Computed values

cubic CaLu2O4 (Fd-3m) / r²SCAN / formation enthalpy: -3.64 eV per atom